{"compound": "SrNi4Sn2", "system": "(101) film, about 8 Å thick, with Pt for the outermost Ni", "method": "PBEsol", "density of electronic states g(E) within roughly 0.2 eV on either side of the Fermi level [states/eV per atom]": 0.711}
{"compound": "CaMgAuIn (110)", "space_group": "C2/m, no. 12", "system": "12.4-Å-thick slab", "method": "r²SCAN", "density of electronic states g(E) within roughly 0.2 eV on either side of the Fermi level [states/eV per atom]": 0.522}